ordered Ag2TiSe0.5S0.5Te2 (Cm) by PET-MAD-S 1.6 (machine-learned potential) (remark: doubtful: the cell and its end members may not have kept one structure) → energy of mixing from Ag2TiSeTe2 and Ag2TiSTe2 in the Cmc21 structure 17.74 meV/atom